Compound; System; Functional; Remark; ¹⁷O quadrupole coupling constant (C_Q) [MHz]
a-InGaZnO₄; "O atom (bonded to 3 In and 1 Zn; 2.75 Å from the defect) at an O vacancy holding two H (charge 0; as two H on metals; the missing O was bonded to 3 In and 1 Ga; nearest metals Ga at 1.7 Å, In at 2.1 Å, In at 2.3 Å, In at 2.6 Å and Zn at 3.4 Å)"; HSE06 on r2SCAN geometries; "such values missed their lab check; a learned potential made the glass"; 3.59